Calculated properties

ordered CdGeP0.5As1.5 in C2, point defect Si_As (site 1 of 2), substituted fraction x = 1/12 by GGA-PBEsol (remark: doubtful: the moment doesn't fit the electron count, so bands are partly filled on this k-mesh) => net spin moment of the cell 0.720 μB, largest spin moment on one atom 0.088 μB
RbIrPoO6 in P312, neutral Li interstitial, 27-atom cell by B3LYP => net spin moment of the cell 5 μB, largest spin moment on one atom 0.939 μB
Zn3Mo2O9 in P21/m, point defect Ir_Zn (site 2 of 3), substituted fraction x = 1/6 by vdW-DF-C09 => net spin moment of the cell 1 μB, largest spin moment on one atom 0.731 μB
MgVGaO4 in Imma, point defect Ni_V, substituted fraction x = 1/4 by HSE06 => net spin moment of the cell 7 μB, largest spin moment on one atom 1.849 μB
NaScAs2O7 in C2, point defect Sn_As, doped with 25% tin by GGA-PBEsol => net spin moment of the cell 1 μB, largest spin moment on one atom 0.529 μB
Ni3O4 in Cmmm, neutral point defect Vac_Ni (site 2 of 2), 28-atom supercell by HSE06 => net spin moment of the cell 12 μB, largest spin moment on one atom 1.657 μB
La6OsI10 in P-1, neutral point defect Vac_La (site 2 of 3), 34-atom supercell by GGA-PBEsol => net spin moment of the cell 1 μB, largest spin moment on one atom 0.064 μB
scheelite-type SrMoO4 in I41/a, Ru substituting for Sr, 1 in 4 by GGA-PBEsol => net spin moment of the cell 4 μB, largest spin moment on one atom 3.034 μB
Sr2Sb in I4/mmm, point defect Sn_Sb, substituted fraction x = 1/10 by r²SCAN => net spin moment of the cell 1 μB, largest spin moment on one atom 0.072 μB
chalcopyrite silver aluminium sulfide, point defect W_Al, substituted fraction x = 1/10 by r²SCAN => net spin moment of the cell 1 μB, largest spin moment on one atom 0.551 μB
geikielite (MgTiO3) in R-3, Na substituting for Ti, 1 in 8 by r²SCAN => net spin moment of the cell 3 μB, largest spin moment on one atom 0.645 μB
BaWN3 in P1, point defect C_N (site 6 of 6), doped with 16.7% carbon by GGA-PBEsol (remark: doubtful: the moment doesn't fit the electron count, so bands are partly filled on this k-mesh) => net spin moment of the cell 0.743 μB, largest spin moment on one atom 0.079 μB
caesium octahydrotriborate in Cmcm, neutral point defect Vac_B (5-fold site), 72-atom supercell by MS0 => net spin moment of the cell 1 μB, largest spin moment on one atom 0.240 μB
Sc2In2GaN5 in Immm, Cd substituting for Sc, 1 in 6 by LDA (remark: doubtful: the moment doesn't fit the electron count, so bands are partly filled on this k-mesh) => net spin moment of the cell 0.726 μB, largest spin moment on one atom 0.106 μB
SrBeAsH in P3m1, neutral point defect H_i, 36-atom supercell by r²SCAN => net spin moment of the cell 1 μB, largest spin moment on one atom 0.172 μB
NaAgV2O4F4 in P2/c, point defect Hf_V, substituted fraction x = 1/8 by r²SCAN+D3(BJ) => net spin moment of the cell 1 μB, largest spin moment on one atom 0.314 μB
Ba3SiO5 in I4/mcm, Cs substituting for Ba (8-fold site), 1 in 12 by r²SCAN => net spin moment of the cell 1 μB, largest spin moment on one atom 0.359 μB
chalcopyrite silver aluminium telluride, point defect As_Te, substituted fraction x = 1/16 by GGA-PBEsol (remark: doubtful: the moment doesn't fit the electron count, so bands are partly filled on this k-mesh) => net spin moment of the cell 0.707 μB, largest spin moment on one atom 0.107 μB
Sr3AsClBr2 in P4/mmm, point defect Se_Br, substituted fraction x = 1/8 by GGA-PBEsol (remark: doubtful) => net spin moment of the cell 0.068 μB, largest spin moment on one atom 0.005 μB
Ca4NiO6 in R-3c, point defect Sc_Ca (8-fold site), doped with 6.25% scandium by r²SCAN => net spin moment of the cell 1 μB, largest spin moment on one atom 0.496 μB
CsLiSeO4 in F-43m, neutral point defect Vac_Li, 56-atom supercell by r²SCAN+rVV10 => net spin moment of the cell 1 μB, largest spin moment on one atom 0.079 μB
MgV2O6 in C2/m, Sc substituting for V, 1 in 6 by LDA+U (remark: doubtful: the run may have ended in a false, metastable or unconverged electronic or spin state) => net spin moment of the cell 0.194 μB, largest spin moment on one atom 0.268 μB
Y3InO6 in R-3, point defect Ti_Y, substituted fraction x = 1/12 by r²SCAN => net spin moment of the cell 1 μB, largest spin moment on one atom 0.739 μB
TiV2NbO8 in Cmm2, point defect Re_Nb, substituted fraction x = 1/4 by HSEsol => net spin moment of the cell 12 μB, largest spin moment on one atom 1.537 μB
Sr4RuGaO8 in Cmmm, neutral point defect Vac_Sr (site 2 of 2), 28-atom supercell by r²SCAN (remark: not the ground state) => net spin moment of the cell 4 μB, largest spin moment on one atom 1.331 μB
wurtzite-stannite MgCu2SiSe4, point defect Ni_Cu, substituted fraction x = 1/8 by r²SCAN => net spin moment of the cell 1 μB, largest spin moment on one atom 0.894 μB
LiNbO3-type zinc metatitanate, point defect Ag_Zn, doped with 25% silver by r²SCAN => net spin moment of the cell 1 μB, largest spin moment on one atom 0.412 μB
SrSnGeO5 in C2/c, point defect In_Ge, substituted fraction x = 1/4 by r²SCAN+rVV10 => net spin moment of the cell 1 μB, largest spin moment on one atom 0.252 μB
wurtzite zinc sulphide in P63mc, point defect Rh_Zn, substituted fraction x = 1/18 by r²SCAN => net spin moment of the cell 3 μB, largest spin moment on one atom 1.740 μB
wolframite-type magnesium tungsten oxide in P2/c, point defect Si_W, substituted fraction x = 1/4 by GGA-PBEsol => net spin moment of the cell 2 μB, largest spin moment on one atom 0.509 μB
HfZrN2O in I4mm, neutral point defect Vac_Zr, 25-atom supercell by rev-vdW-DF2 (remark: doubtful: the moment doesn't fit the electron count, so bands are partly filled on this k-mesh) => net spin moment of the cell 3.22 μB, largest spin moment on one atom 0.357 μB
ordered Mg0.25Zn0.75Se0.25Te0.75 in R3m, neutral point defect Zn_Te (site 3 of 3), 32-atom supercell by r²SCAN (remark: doubtful) => net spin moment of the cell 0.223 μB, largest spin moment on one atom 0.029 μB